First-principles data

When an ordered monolayer of the thiol C12H26S (R-SH → RS* + ½ H2, R = dodecyl) on clean Pt(111) single-crystal surface (molecules packed at 3.75 per nm², 1 to a cell) is calculated with rev-vdW-DF2 (remark: this kind of calculation missed its lab check; such changes were mostly too negative), the coating-induced work function change is -2.11 eV. When an ordered monolayer of the amine C4H11N (R-NH2 → RNH2*, R = butyl) on bare W(110) (4.72 molecules per nm², 1 per cell) is calculated with rev-vdW-DF2 (remark: this kind of calculation missed its lab check; such changes were mostly too negative), the coating-induced work function change is -2.94 eV. When an ordered monolayer of the silanetriol C2H8O3Si (O-H* + R-Si(OH)3 → O-Si(OH)2R* + H2O, R = ethyl) on SiO2(0001) (α-quartz, 9.7 geminal SiOH/nm²) (molecules packed at 4.87 per nm², 1 to a cell) is calculated with r2SCAN+rVV10 on rev-vdW-DF2 geometries (remark: this kind of calculation missed its lab check; such changes were mostly too negative; the silanes aren't cross-linked), the ΔWF upon coating (vacuum-level offset, band bending not included) is -0.97 eV. When an ordered monolayer of the carboxylic acid C13H26O2 (R-COOH → RCOO* + ½ H2, R = dodecyl) on bare Cu(100) (5.26 molecules per nm², 2 per cell) is calculated with rev-vdW-DF2 (remark: this kind of calculation missed its lab check; such changes were mostly too negative), the coating-induced work function change is -0.82 eV. We ran optB88-vdW on rev-vdW-DF2 geometries on an ordered monolayer of the alkyne C20H38 (Ge-H* + R-C≡CH → Ge-CH=CHR*, R = octadecyl) on Ge(100)-(2×1), with one H on each dimer atom (3.13 molecules per nm², 1 per cell) (remark: this kind of calculation missed its lab check; such changes were mostly too negative) and found that its ΔWF upon coating (vacuum-level offset, band bending not included) is -0.77 eV. We ran BEEF-vdW on rev-vdW-DF2 geometries on an ordered monolayer of the phosphonic acid C12H27O3P (R-PO(OH)2 → RPO3* + H2, R = dodecyl) on bare Ru(0001) (4.54 molecules per nm², 2 per cell) (remark: this kind of calculation missed its lab check; such changes were mostly too negative) and found that its coating-induced work function change is -0.98 eV. We ran optB88-vdW on rev-vdW-DF2 geometries on an ordered monolayer of the thiol C11H24OS (R-SH → RS* + H*, R = 11-hydroxyundecyl, H* on a surface anion) on unfunctionalized Cu2O(111) (molecules packed at 4.84 per nm², 3 to a cell) (remark: this kind of calculation missed its lab check; such changes were mostly too negative; a non-stoichiometric surface may be more stable; the molecules pull a cation off the surface, and may etch it) and found that its ΔWF upon coating (vacuum-level offset, band bending not included) is -0.59 eV. We ran BEEF-vdW on rev-vdW-DF2 geometries on an ordered monolayer of the thiol C10H5F17S (R-SH → RS* + ½ H2, R = 1H,1H,2H,2H-perfluorodecyl) on clean Mo(110) single-crystal surface (molecules packed at 2.38 per nm², 1 to a cell) (remark: this kind of calculation missed its lab check; such changes were mostly too negative) and found that its coating-induced work function change is 0.11 eV. When an ordered monolayer of the thiol C11H22S (R-SH → RS* + H*, R = undec-10-enyl, H* on a surface anion) on bare anatase TiO2(101) slab (molecules packed at 3.45 per nm², 2 to a cell) is calculated with optB88-vdW on rev-vdW-DF2 geometries (remark: this kind of calculation missed its lab check; such changes were mostly too negative; protons moved, so the layer isn't quite the equation's product), the ΔWF upon coating (vacuum-level offset, band bending not included) is -1.36 eV. We ran r2SCAN+rVV10 on rev-vdW-DF2 geometries on an ordered monolayer of the thiol C10H5F17S (R-SH → RS* + ½ H2, R = 1H,1H,2H,2H-perfluorodecyl) on bare Au(111) (2.29 molecules per nm², 1 per cell) (remark: this kind of calculation missed its lab check; without the metal adatoms that real thiolates bind; such changes were mostly too negative; without the herringbone reconstruction) and found that its coating-induced work function change is -0.15 eV. When an ordered monolayer of the carboxylic acid C9H18O2 (R-COOH → RCOO* + H*, R = octyl, H* on a surface anion) on bare α-Al2O3(0001) (3.41 molecules per nm², 2 per cell) is calculated with optB88-vdW on rev-vdW-DF2 geometries (remark: this kind of calculation missed its lab check; such changes were mostly too negative), the ΔWF upon coating (vacuum-level offset, band bending not included) is -0.78 eV. We ran BEEF-vdW on rev-vdW-DF2 geometries on an ordered monolayer of the silanetriol C10H7F17O3Si (O-H* + R-Si(OH)3 → O-Si(OH)2R* + H2O, R = 1H,1H,2H,2H-perfluorodecyl) on β-Si3N4(0001) surface bearing 6.0 OH and 6.0 NH per square nanometer (molecules packed at 2 per nm², 1 to a cell) (remark: this kind of calculation missed its lab check; such changes were mostly too negative; the silanes aren't cross-linked) and found that its ΔWF upon coating (vacuum-level offset, band bending not included) is -1.08 eV. We ran optB88-vdW on rev-vdW-DF2 geometries on an ordered monolayer of the phosphonic acid C6H7O3P (R-PO(OH)2 → RPO3* + H2, R = phenyl) on clean Co(0001) single-crystal surface (molecules packed at 3.81 per nm², 2 to a cell) (remark: this kind of calculation missed its lab check; such changes were mostly too negative; noisy by about 0.05 eV) and found that its coating-induced work function change is -1.29 eV. We ran optB88-vdW on rev-vdW-DF2 geometries on an ordered monolayer of the alkyne C14H26 (Si-H* + R-C≡CH → Si-CH=CHR*, R = dodecyl) on Si(111), with one H on each top Si atom (3.91 molecules per nm², 2 per cell) (remark: this kind of calculation missed its lab check; such changes were mostly too negative) and found that its ΔWF upon coating (vacuum-level offset, band bending not included) is -0.97 eV. When an ordered monolayer of the thiol C4H10S (R-SH → RS* + ½ H2, R = butyl) on clean Ir(111) single-crystal surface (molecules packed at 3.93 per nm², 1 to a cell) is calculated with optB88-vdW on rev-vdW-DF2 geometries (remark: this kind of calculation missed its lab check; such changes were mostly too negative; noisy by about 0.05 eV), the coating-induced work function change is -1.95 eV. We ran rev-vdW-DF2 on an ordered monolayer of the phosphonic acid C7H9O3P (R-PO(OH)2 → RPO3H* + H*, R = benzyl, H* on a surface anion) on bare wurtzite ZnO(10-10) (molecules packed at 2.98 per nm², 1 to a cell) (remark: this kind of calculation missed its lab check; such changes were mostly too negative) and found that its ΔWF upon coating (vacuum-level offset, band bending not included) is -0.33 eV. When an ordered monolayer of the phosphonic acid C8H19O3P (R-PO(OH)2 → RPO3H* + H*, R = octyl, H* on a surface anion) on clean monoclinic HfO2(-111) (molecules packed at 4.58 per nm², 2 to a cell) is calculated with rev-vdW-DF2 (remark: this kind of calculation missed its lab check; such changes were mostly too negative; a proton has passed between the heads, so the equation gives their average form), the ΔWF upon coating (vacuum-level offset, band bending not included) is -1.41 eV. We ran r2SCAN+rVV10 on rev-vdW-DF2 geometries on an ordered monolayer of the carboxylic acid C3H6O2 (R-COOH → RCOO* + ½ H2, R = ethyl) on unfunctionalized TiN(100) (molecules packed at 4.48 per nm², 2 to a cell) (remark: this kind of calculation missed its lab check; such changes were mostly too negative) and found that its coating-induced work function change is 0.22 eV. We ran r2SCAN+rVV10 on rev-vdW-DF2 geometries on an ordered monolayer of the thiol C6H5F9S (R-SH → RS* + ½ H2, R = 1H,1H,2H,2H-perfluorohexyl) on clean Ag(111) single-crystal surface (molecules packed at 2.78 per nm², 1 to a cell) (remark: this kind of calculation missed its lab check; without the metal adatoms that real thiolates bind; such changes were mostly too negative) and found that its coating-induced work function change is 0.41 eV. When an ordered monolayer of the phosphonic acid C18H39O3P (R-PO(OH)2 → RPO3H* + H*, R = octadecyl, H* on a surface anion) on bare monoclinic WO3(001) (3.69 molecules per nm², 2 per cell) is calculated with r2SCAN+rVV10 on rev-vdW-DF2 geometries (remark: this kind of calculation missed its lab check; such changes were mostly too negative; protons moved, so the layer isn't quite the equation's product), the ΔWF upon coating (vacuum-level offset, band bending not included) is -2.02 eV. We ran BEEF-vdW on rev-vdW-DF2 geometries on an ordered monolayer of the carboxylic acid C7H6O2 (R-COOH → RCOO* + H*, R = phenyl, H* on a surface anion) on bare monoclinic ZrO2(-111) (2.25 molecules per nm², 1 per cell) (remark: this kind of calculation missed its lab check; such changes were mostly too negative) and found that its ΔWF upon coating (vacuum-level offset, band bending not included) is -0.85 eV.